1. amorphous indium zinc oxide with an atomic In:Zn ratio of 1:2, O atom (bonded to 4 Zn; 3.77 Å from the defect) at an O vacancy (charge +2; the missing O was bonded to 1 In and 3 Zn; nearest metals Zn at 2.0 Å, Zn at 2.2 Å, In at 2.4 Å, Zn at 2.7 Å and Zn at 3.3 Å): LAK on r2SCAN geometries (remark: such values missed their lab check; a learned potential made the glass; includes a lasting rearrangement of the glass) ¹⁷O quadrupolar coupling constant C_Q 2.44 MHz
2. a-InGaZnO4 at a low density of 4.75 g/cm³, O atom (bonded to 2 Ga and 1 Zn; 3.84 Å from the defect) at an O vacancy holding one H (charge +1; as H on metal; the missing O was bonded to 1 In, 1 Ga and 1 Zn; nearest metals Zn at 1.8 Å, Ga at 2.2 Å, In at 2.2 Å, Ga at 3.2 Å and Zn at 3.7 Å): HSE06 on r2SCAN geometries (remark: such values missed their lab check; a learned potential made the glass) ¹⁷O quadrupolar coupling constant C_Q 5.41 MHz
3. clean Si(001)-(2×1) surface, ε_xx = ε_yy = −1.5%, reaction Si2H6(g) → Si2H5* + H* (dissociative adsorption) at the two atoms of one dimer (bare Si and bare Si), periodic surface cell, 2.29 nm²: RPBE//r2SCAN+rVV10 (remark: not checked against measurements) adsorption energy before reaction (negative if bound) 0.15 eV, product energy referenced to the separated reactants -1.56 eV
4. self-trapped holes (a peroxide at charge +2) in amorphous Ga-Zn oxide (Ga:Zn = 5:1), on atoms within a few Å of an O site at the top of the valence band, originally bonded to Ga at 1.83 Å, Ga at 1.84 Å, Zn at 2.01 Å: HSE06 hybrid DFT (remark: a learned potential made the glass; not checked against measurements, and a related check on crystals missed; a single hole may be bound too weakly; one site in one model; a lower form of another sort isn't counted) E_c − ε(2+/1+) 1.84 eV, E_c − ε(1+/0) 3.47 eV, ε(2+/1+) − E_v 1.79 eV, ε(1+/0) − E_v 0.16 eV
5. α-quartz SiO2(0001) with a geminal silanol density of 9.7 nm⁻², etch step (*O)2SiF2 + CH2F2(g) → (*O)SiF3 + *OCH2F (CH2F2 breaking the Si-O back bond), supercell cross-section 1.44 nm²: HSE06-D3(BJ)//r2SCAN+rVV10 calculated thin-slab bandgap (before the etch step, surface states included) 7.41 eV, E_HOMO − E_vac of the slab before reaction -9.10 eV, lowest unoccupied level of the slab relative to the vacuum level before reaction -1.69 eV, calculated transition-state bandgap of the thin slab with surface states 3.98 eV, calculated E_gap (thin slab, incl. surface states, products adsorbed) 7.45 eV
6. amorphous InGaZnO_x (In/Ga/Zn molar ratio 1/3/6), O atom (bonded to 1 In and 2 Zn; 3.71 Å from the defect) at interstitial H (charge +1; as a hydroxyl; nearest metals Ga at 2.4 Å, Zn at 2.6 Å, Zn at 2.7 Å, Zn at 2.8 Å and Ga at 3.2 Å): r2SCAN meta-GGA (remark: such values missed their lab check; a learned potential made the glass) ¹⁷O quadrupolar coupling constant C_Q 3.95 MHz, asymmetry parameter of the nuclear quadrupole interaction 0.57
7. otherwise H-passivated Ge(001) 2×1 strained −3.0% in plane, reaction Cl* + H* → HCl(g) (recombinative desorption) with one atom from each of two neighbouring top atoms that aren't dimerised (GeH-Cl and GeH-H), periodic surface cell, 2.41 nm²: RPBE//r2SCAN+rVV10 (remark: r2SCAN+rVV10 missed its lab check on barriers; a lower path may exist) ΔE‡ 1.62 eV, reverse reaction barrier relative to the adsorbed product state 1.49 eV
8. dissociation of SiH2OC(CH3)(CHC(CH3)(O))* into acac* and SiH2* on Si-terminated CoSi2(111), acac: acetylacetonate: RPBE//rev-vdW-DF2 (remark: not checked against measurements) reaction energy with each species adsorbed separately -0.14 eV